Calculated properties

With r2SCAN meta-GGA, we obtain for a neutral Al-on-Sc antisite (site 2 of 2) in ScAl2N3 [Cm] (36-atom cell) an average outward breathing displacement of the defect's nearest neighbours of -0.155 Å and a maximum atomic displacement in the host lattice of 0.214 Å.

With MVS, we obtain for triclinic SrAu2SnSe3S [P1, triclinic] (remark: doubtful) an electron band mass of 0.40 mₑ.

With MACE-MPA-0 (machine-learned potential), we obtain for a neutral vacancy on the indium sublattice (V_In) (site 4 of 7) in monoclinic In7AlP7As [Pm, monoclinic] (32-atom supercell, referenced to the pure elements) a ΔEf of 3.08 eV.

Calculations on the (0 0 1) surface of monoclinic TiCoNi2Si2 [P21/m, monoclinic] (film 13.9 angstroms in thickness) with r2SCAN meta-GGA yield a mean distance to the closest neighbouring atom of 2.304 Å, a vertical distance between the film's topmost and bottommost nuclei of 12.99 Å and a shortest nearest-neighbor distance of 2.189 Å.

With r2SCAN+SOC, we obtain for TaRh2Al [P4/mmm] an E_form of -0.86 eV atom⁻¹.

Calculations on a neutral H interstitial in RbCoO6I [P312] (27-atom cell) with HSE12s yield a net spin magnetisation per cell of 2 μB and a maximum local spin moment of 1.228 μB.

With r2SCAN meta-GGA, we obtain for an antimony atom occupying a palladium lattice site (Sb_Pd) in tetragonal Rb2PdH4 [P42/mnm, tetragonal] (1 out of 8) a net spin magnetisation per cell of 1 μB and a maximum local spin moment of 0.082 μB.

Calculations on a neutral vacancy on the selenium sublattice (V_Se) (next to 2 Cr and 1 Se) in monoclinic CrAuSe4 [P2/m, monoclinic] (periodic cell with 24 atoms) with BEEF-vdW yield a net spin magnetisation per cell of 0.001 μB and a maximum local spin moment of 2.983 μB.

With HSE06 hybrid DFT, we obtain for N substituting for O (site 4 of 8) in NbWV2O8 [Cm] (1 in 24) a density of states N(E) averaged over approximately EF ± 0.4 eV of 0.082 states/eV per atom, a spin polarization near the Fermi level of 69.57 %, a net spin magnetisation per cell of 14 μB and a maximum local spin moment of 1.880 μB.

With r2SCAN meta-GGA, we obtain for the (1 1 0) surface of monoclinic Y8Zn2In [C2/m, monoclinic] (film 14.4 angstroms in thickness) a surface energy of 1.09 J/m^2.

Calculations on monoclinic Cu5AgSn2Sb2 [Pm, monoclinic] with optB88-vdW yield a theoretical band-gap energy of 0.00 eV.

With HSE06 hybrid DFT, we obtain for the (0 0 1) surface of cubic BaCuAs [P213, cubic] (film 6.6 angstroms in thickness) a surface energy of 0.58 J/m^2.

Calculations on orthorhombic Rb2PtAs2 [Cmcm, orthorhombic] with HISS yield a theoretical band-gap energy of 1.64 eV.

With DFT (PBEsol), we obtain for a germanium atom occupying an arsenic lattice site (Ge_As) in tetragonal BaMgAsF [P4/nmm, tetragonal] (1 out of 8) a substitution energy of 2.01 eV.

With r2SCAN+SOC, we obtain for the (1 0 0) surface of orthorhombic CsBi2F7 [Cmmm, orthorhombic] (film 10.9 angstroms in thickness) (remark: doubtful: it includes the strain energy of another functional's geometry) a surface energy of 0.28 J/m^2.

With AM05, we obtain for tetragonal BaLa2Zn3 [P4/mmm, tetragonal] a density of states N(E) averaged over approximately EF ± 0.2 eV of 0.858 states/eV per atom.